## HfCuGa in P-6m2
PBE results
volume: 16 A^3/atom

## Hg2InGa3Te8 in C2
r2SCAN+rVV10 results
formation enthalpy: -0.4 eV/atom

## orthorhombic CuLaBaSe<sub>3</sub> in Cmcm
HSE06 results
theoretical band-gap energy: 2.0 eV

## U2Ir2SnGe3 in Immm
PBE results
maximum on-site magnetic moment: 2.27 Bohr magnetons
μ<sub>0M</sub>: 0.00 T
magnitude of the spin polarisation of the Fermi-level density of states: 0.0 %
ferromagnetic stabilization energy relative to the lowest competing magnetic order: -22 meV per magnetic atom

## Cs2KBiF6 in Fm-3m
HSE06 results
theoretical smallest direct band-gap energy E<sub>g</sub>,dir: 6.44 eV
mass density: 4.59 g/cm^3

## hexagonal MoV<sub>2</sub>B<sub>6</sub> in P6/mmm
r2SCAN results
volume: 8 A^3/atom

## orthorhombic RuRbIO<sub>6</sub> in Imma
r2SCAN results
magnetic moment: 0.0 Bohr magnetons per atom

## trigonal antimony trioxide in P-3m1
PBE results
formation enthalpy: -0.9 eV/atom
measured: Sb2O3 (phase not stated): formation enthalpy = -168.4 kcal/mol, or -1.461 eV/atom (298 K)

## tetragonal Mn<sub>2</sub>CsP<sub>2</sub> in I4/mmm
PBE results
magnetic moment: 0.7 Bohr magnetons per atom

## tetragonal GaCuKF<sub>6</sub> in P-42<sub>1</sub>m
HSE06+D3 results
maximum on-site magnetic moment: 0.82 Bohr magnetons
μ<sub>0M</sub>: 0.00 T
ferromagnetic stabilization energy relative to the lowest competing magnetic order: -65 meV per magnetic atom

## rhombohedral MgCuLuTe<sub>3</sub> in R3m
HSE06 results
theoretical band-gap energy: 1.2 eV

## monoclinic VCaSiO<sub>5</sub> in C2/c
r2SCAN+U results
remark: the magnetic order is undecided
magnetic moment: 0.0 Bohr magnetons per atom

## tetragonal TlCsTe<sub>2</sub> in I-4m2
r2SCAN results
formation enthalpy: -0.7 eV/atom

## cubic FeLi<sub>2</sub>Si in F-43m, double counting: fixed, kelvin: 600
PBEsol+DMFT at 600 K with a fixed double counting, paramagnetic results
band gap of the paramagnetic state from DMFT: 0.0 eV
m*/m<sub>band</sub> (DMFT): 3.0
γ<sub>DMFT</sub> per f.u.: 21.1 mJ/(mol K²)
largest PM-state long-lived site magnetic moment along one axis calculated with DMFT: 1.5 Bohr magnetons
maximum DMFT instantaneous local moment √⟨m_z²⟩: 2.19 Bohr magnetons

## BAsO3 in R3
r2SCAN results
formation enthalpy: -1.9 eV/atom

## tetragonal Ni<sub>2</sub>KP<sub>2</sub> in I4/mmm, compare: structure
PBE against the same structure results
GGA-PBE energy difference, this structure minus the lower one in the trial report: 36 meV atom⁻¹